Task: estimate the optB88-vdW result for GeSiS2Se2 (space group C2) (C2 order with 50% unlike pairs) (remark: doubtful: it includes the strain energy of another functional's geometry).
Answer: formation energy -0.42 eV/atom

Task: estimate the HSE06@PBE result for CdMgTe$_{2}$ (space group P3m1) (-1.6% biaxial strain in the (0001) plane).
Answer: computed smallest direct gap 2.140 eV

Task: estimate the PET-MAD-S 1.6 (machine-learned potential) result for Ga$_{4}$NP$_{2}$As (space group R3m).
Answer: volume 18.5 Å³/atom

Task: estimate the PBE result for Fe$_{8}$Co$_{5}$Ni$_{3}$ (space group P2/m) (+1.6% biaxial strain in the (001) plane, other dimensions held).
Answer: magnetic moment 2.06 μB/atom